DFT results

| formula | space group | case | theory | remark | result |
|---|---|---|---|---|---|
| hafnium dioxide | Pca2₁, orthorhombic | Ti(Hf)-Y(Hf) complex, charge 0, spin 1/2, about C1 symmetry, nucleus: O with 3 Hf at 2.05 to 2.15 Å, 2.71 Å from the atom with the most spin | HSE06 hybrid DFT | a lower, rearranged state exists; the electron may be partly the host's own | ¹⁷O isotropic hyperfine coupling constant -5.67 MHz; electron–nuclear dipolar coupling constant T for ¹⁷O (A∥ = A_iso + 2T) -5.90 MHz; nuclear quadrupole coupling constant of ¹⁷O 1.13 MHz; asymmetry parameter of the electric-field-gradient (EFG) tensor 0.67; net spin within the atom's Voronoi cell 0.032 electrons; atomic s spin population ρs (PAW sphere) 0.001 electrons |
| corundum (aluminium oxide) | - | Zn(Al)-Zn(Al) complex, charge +1, spin 3/2, about C1 symmetry, nucleus: O with 3 Al at 1.89 to 1.98 Å and 1 Zn at 2.09 Å, 2.57 Å from the atom with the most spin | r²SCAN on HSE06 geometries | the ground state is unsure; in a test radical the isotropic part was over 25% off the all-electron value | ¹⁷O isotropic hyperfine coupling constant -13.8 MHz; electron–nuclear dipolar coupling constant T for ¹⁷O (A∥ = A_iso + 2T) -14.2 MHz |
| monoclinic zirconium oxide | - | In(Zr) defect, charge 0, spin 1/2, about C1 symmetry, nucleus: O with 3 Zr at 2.10 to 2.17 Å and 1 O at 2.33 Å, 2.33 Å from the atom with the most spin | PBEsol on HSE06 geometries | a lower, rearranged state exists | ¹⁷O isotropic hyperfine coupling constant -30.1 MHz; electron–nuclear dipolar coupling constant T for ¹⁷O (A∥ = A_iso + 2T) -45.7 MHz; nuclear quadrupole coupling constant of ¹⁷O -4.50 MHz; net spin within the atom's Voronoi cell 0.298 electrons |
| HfZrO4 | Pc | N on O's site next to Y on Hf's site, polar orthorhombic phase, Hf and Zr in alternate (001) planes, charge +3, spin 1/2, on the O site with 2 Hf and 1 Zr at a mean 2.11 Å, about C1 symmetry, nucleus: O with 2 Zr at 2.02 to 2.20 Å and 1 Hf at 2.13 Å, 3.25 Å from the atom with the most spin | HSE06 hybrid DFT | - | ¹⁷O isotropic hyperfine coupling constant -2.86 MHz; electron–nuclear dipolar coupling constant T for ¹⁷O (A∥ = A_iso + 2T) -1.57 MHz; nuclear quadrupole coupling constant of ¹⁷O 1.58 MHz; asymmetry parameter of the electric-field-gradient (EFG) tensor 0.37; net spin within the atom's Voronoi cell 0.007 electrons; PAW-sphere p spin population of the atom 0.007 electrons |